| Compound | Space group | Functional | Atomic volume [Å³/atom] |
|---|---|---|---|
| Ti₅Ir₄Al | P4/mmm | r²SCAN+rVV10 | 15 |
| CuGaSeTe | R3m | r²SCAN+D3(BJ) | 24 |